Cu3Nb2N3S (P1) by r2SCAN+rVV10 → ΔHf -0.65 eV/atom
SrMn2AlAsO3 (I4mm, #107) by DFT-r2SCAN → ΔHf -2.03 eV/atom